Calculated properties

With LAK, we obtain for sellaite (magnesium fluoride) (+1% axial strain in the [001] direction) an effective mass of electrons of 0.52 m_e.
Calculations on Zn2SSe in P3m1 ((0001) in-plane biaxial strain of -1%) with DFT-PBEsol yield a C33 of 143.9 GPa, a C44 of 24.94 GPa, a strain energy of 2.432 meV atom⁻¹, a mean in-plane stress (negative in compression) of -1.495 GPa, a Poisson's ratio (Hill) of 0.322 and a longitudinal sound speed in the polycrystalline material of 4.877 km s⁻¹.
With DFT-r2SCAN, we obtain for intermetallic Ru2RhAg in P3m1 a ρ × λ (directional average) of 6.011 10⁻¹⁶ Ω m², a ρλ figure of merit for basal-plane transport of 4.831 10⁻¹⁶ Ω m², a ρ0 × λ (∥ c) of 11.76 10⁻¹⁶ Ω m², a Poisson's ratio (Hill) of 0.312, a longitudinal sound speed in the polycrystalline material of 5.462 km s⁻¹ and a shear sound speed (polycrystalline) of 2.856 km s⁻¹.
With DFT-r2SCAN, we obtain for anatase titanium dioxide in I4_1/amd (at 5 gigapascals) an orientationally averaged effective hole mass (harmonic average) of 1.421 m_e. In experiments on TiO2 (anatase, I41/amd) at ambient pressure, the hole mass is 0.8 m_e.